1. a-InGaZnO (In:Ga:Zn = 1:1:2), O atom (bonded to 3 In at 2.02 to 2.15 Å), defect-free, quenched sample 7: LAK on r2SCAN geometries (remark: such values missed their lab check; a learned potential made the glass) oxygen-17 quadrupolar coupling C_Q 4.19 MHz
2. rhodium aluminide (RhAl) (Pm3̄m), vacancy-assisted chromium migration, on Rh's site, paired with a vacancy of Rh: r2SCAN (remark: not checked against measurements) solute–vacancy binding energy (positive = attractive) 0.12 eV
3. single hydrogen atom at an oxygen vacancy site in amorphous In-Hf-Zn oxide, cation ratio In:Hf:Zn = 3:1:2, charge 0, with H bonded to Zn at 1.62 Å, In at 2.18 Å, and 2.83 Å from the nearest O: r2SCAN (remark: a learned potential made the glass) Bader charge of H -0.38 e
4. Zr at the coincidence interface of Cu(001) with TiN(001), one solute atom per 0.83 nm², matched at 13:9 surface cells, rotated by 33.7°, TiN strained by 1.5% and 1.5%: r2SCAN (remark: this method missed its lab check; an idealized interface, with no sites tried inside the TiN) Rice-Wang change in work of separation per solute atom, solute on the TiN fracture surface (negative if embrittling) 3.49 eV, change in ideal work of separation per unit area on solute segregation, solute remaining on the TiN surface 0.67 J/m²